First-principles data

Compound, Symmetry, System, Functional, Remark, Result
COS/Si(100)-(2×1)-H (one H bonded to each dimer atom), -, "undissociated, 0.85 molecules/nm²", rev-vdW-DF2//r2SCAN+rVV10, "not checked against measurements; at best metastable, as a reacted form is lower in r2SCAN+rVV10", "adsorption energy, negative when adsorption is favourable -0.18 eV"
entrance-channel complex of the gas-phase MoCl5 + N2H4 → Mo(NH2NH)Cl4 + HCl protolysis, -, in the doublet electronic state, PW6B95-D3(BJ)//ωB97X-D3(BJ), not checked against measurements, relative enthalpy at 298 K (vs. separated reactants) -116.6 kJ/mol
"loss of one H atom from adsorbed CH3CH2CH to the Mo(321) surface, leaving CH3CH2C* and H*", -, -, RPBE//rev-vdW-DF2, -, activation barrier relative to the adsorbed reactant 0.44 eV
gaseous Co(O2CH)2, -, name: bis(formato)cobalt, ωB97M-V//ωB97X-D3(BJ), -, cation relaxation energy (E_relaxed − E_neutral geometry) -0.84 eV; energy change of the anion on optimisation from the neutral geometry to a rearranged minimum -0.77 eV
tetragonal tungsten disilicide (WSi2), I4/mmm, "Al replacing W (AlW), rich conditions defined by equilibrium with the elemental solids or by vacancy formation energies falling to zero, other intermetallic or compound phases disregarded", PBEsol on r2SCAN geometries, not checked against measurements; may not be converged with the cell's size, "solution energy of Al under W-rich conditions, relative to bulk Al 3.24 eV; solution energy of Al under Si-rich conditions, relative to bulk Al 1.91 eV"
SiH2Br2 adsorbed on Si-terminated TiSi2(111) (Strukturbericht C54), -, -, rev-vdW-DF2, "some starts fell apart, so it may be short-lived", shortest Si–Ti bond length between adsorbate and surface 2.65 Å; shortest bond between an Si atom of the adsorbate and an Si atom of the surface 2.75 Å; shortest H–Si bond length between adsorbate and surface 1.75 Å; shortest H–Ti bond length between adsorbate and surface 1.82 Å; max. Br-Si bond length (adsorbate) 2.31 Å; max. Si-H bond length (adsorbate) 1.90 Å
rhombohedral InGaZnO4 (R3m) with Sn substituting for 25% of the Ga (3.1×10²¹ dopants per cm³), -, "layered Ga/Zn ordering, periodically repeated neutral impurities, r2SCAN lattice of the pure host crystal, spin-orbit coupling not included", TASK on r2SCAN geometries, not checked against measurements, "Fermi velocity relative to that of the undoped band, corrected for supercell zone folding 0.95; Fermi-surface spectral weight of the unfolded band 75 %; projection of the band onto Sn atoms at the Fermi surface 18 %; host band weight on the substitution site before doping (at the Fermi surface) 4.8 %"
Σ3 (110) twist grain boundary in fcc Al, -, -, PBEsol, the same calculation in r2SCAN missed its lab check, specific grain boundary energy 0.524 J/m^2
InGaZnO4 in the amorphous phase, -, "In atom (bonded to 5 O; 3.93 Å from the defect) at an O vacancy (charge 0; the missing O was bonded to 1 In, 1 Ga and 2 Zn; nearest metals In at 1.7 Å, Ga at 1.7 Å, Zn at 2.4 Å, Zn at 2.8 Å and In at 3.6 Å)", r2SCAN, "such values missed their lab check, which had only other elements; a learned potential made the glass; the sign means little, as η is near 1", indium-115 quadrupolar coupling C_Q 162 MHz; electric field gradient asymmetry parameter 0.95
clean Ru(0001), -, "reaction Hf(NMe2)4 → C8H23HfN4* + H* (by C-H scission; Hf(NMe2)4 = tetrakis(dimethylamido)hafnium) at a full inhibitor layer of benzaldehyde (bound by benzaldehyde → C7H5O* + ½ H2; 2.5 per nm²), surface cell area 1.57 nm², p = 10 Pa", transition-state theory on optB88-vdW//r2SCAN+rVV10, "not checked against measurements; assumes that the H is carried off; the inhibitors move aside, over an unknown barrier; with estimated vibrations", "log10 of the site-normalised net rate (s⁻¹) at 150 °C, parallel reactions not considered 2.6; log10 of the site-normalised net rate (s⁻¹) at 250 °C, parallel reactions not considered 0.8; log10 of the site-normalised net rate (s⁻¹) at 350 °C, parallel reactions not considered -0.4"
"hydroxylated α-Al2O3(1-102), with 4.1 terminal OH and 4.1 bridging OH per nm²", -, "etch step *Al + *OH + HBr(g) → *Al-Br + H2O(g) (HBr turning OH into H2O), 1.22 nm² cell", r2SCAN+rVV10, not checked against measurements, "energy change of reaction, separated reactants to products after desorption -0.06 eV; ΔE (separated reactants → separated products, best site) -0.38 eV; reaction energy from the separated reactants to the adsorbed products, before desorption -1.65 eV"
monoclinic HfO2, P21/c, "P on O's site, threefold O site, charge +5, P relaxed off the site, like an interstitial beside a vacancy, no free-carrier scattering, averaged over directions", HSE06 (partly with r2SCAN force constants) + T-matrix and Boltzmann transport, the same calculation in r2SCAN missed its lab check on dopants that give free carriers; the defect's scattering is probably a little low; the host's anharmonic force constants fit less well than usual, concentration of defects at which the phonon thermal conductivity at 300 K falls by 10% 1.8e+19 cm⁻³; concentration of defects at which the phonon thermal conductivity at 300 K falls by 50% 2.7e+20 cm⁻³
tetragonal ordered Ge0.25Si0.75, P-4m2, "As at an interstitial site (As_i), ordered phase of the alloy", r2SCAN, "may be far off, from a poor partition", QTAIM charge of the As atom with the defect in the +1 charge state -0.90 e; QTAIM charge of the As atom with the defect in the 0 charge state -1.01 e; QTAIM charge of the As atom with the defect in the -1 charge state -1.12 e
amorphous Si3N4 with 4.3 NH2 and 4.3 NH per nm², -, "tricarbonyl(1,3-cyclohexadiene)ruthenium adsorbed on a full inhibitor layer of acetylacetone (enol) (bound by Hacac + NH2* → C5H7O2* + NH3; 3.4 per nm²), less one molecule per cell,, 1.16 nm² cell", r2SCAN+rVV10, one patch of a glass that a learned potential made; the slab has a lower form, "closest C···H contact, C of the molecule to H of an inhibitor 2.48 Å; elevation of the precursor's Ru above the highest non-hydrogen atom of the undisturbed layer 1.5 Å; net charge of the adsorbed molecule by Bader charge analysis -0.01 e"
gas-phase reaction ZnMe2 + NH3 → ZnMe(NH2) + CH4, -, -, ωB97M-V//PBE0-D3(BJ), not checked against measurements, "molar enthalpy of reaction, Δ_rH_m, at 298 K -35.7 kJ/mol; reaction free energy at 298 K and 1 bar -36 kJ/mol; reaction free energy at 500 K and 1 bar -37 kJ/mol; reaction free energy at 700 K and 1 bar -37 kJ/mol"
bare monoclinic ZrO2(-111), -, "C atom (bonded to H, O and 2 C) of intact adsorbed iPrOH, coverage 0.75 per nm²", r2SCAN ΔSCF on r2SCAN+rVV10 geometries, "its lab check passed, but had no case like this", "C 1s BE (vs. E_vac of the adsorbate-free surface, one-point calibration to experiment) 291.79 eV"